oxygen interstitial near the heterointerface of an amorphous Al2O3 film on amorphous InGa3Zn2O8, 0.2 Å inside a-InGa3Zn2O8 from interface 1, coordinated by 1 O (q = +2) or by 2 Ga and 2 Zn (q = -2); HISS (remark: one site in one model; a metastable level in HSE06; the glass itself may hold the carrier; the defect moves or rebonds away from this site; its depth differs with its charge; the same calculation in HSE06 missed its lab check); (0/-1) charge transition level above the VBM of amorphous InGa3Zn2O8: 2.84 eV
oxygen vacancy near the a-HfO2/a-InGa3Zn2O8 interface, 1.4 Å from interface 1 on the amorphous InGa3Zn2O8 side; r²SCAN (remark: one site in one model; one charge is only metastable; includes a wider rearrangement of the stack; a lower structure may be missing; the same calculation in HSE06 missed its lab check); (+2/+1) charge transition level above the VBM of amorphous InGa3Zn2O8: 4.71 eV; (+2/0) charge transition level above the VBM of amorphous InGa3Zn2O8: 3.07 eV